DFT results

TiHf2S6 [P-31m] / r²SCAN+rVV10 / V/N: 21.3 Å³ per atom